DFT results

crystal	symmetry	system	method	remark	result
Cu2HgTiS4	I-42m	+1.5% uniaxial strain along [100]	GGA-PBEsol	-	electron effective mass 0.65 m_e
Ag3TiF7	R3m	-	DFT-LDA	doubtful: it includes the strain energy of another functional's geometry	formation energy -2.18 eV/atom
MgGaSiN3	Cc	-	HSE	-	lattice constant a 9.499 Å; lattice constant b 5.491 Å; lattice constant c 4.980 Å; density 4.197 g/cm³; mean distance to the nearest neighbour 1.818 Å; β of the conventional cell 90.05 °
Y2CoMnCSi2	Cm	-	DFT-LDA	doubtful: it includes the strain energy of another functional's geometry	formation energy -0.78 eV/atom